According to r²SCAN, LaGaOSe2 (Pca2_1) has a net magnetization of 0.0 μB/atom.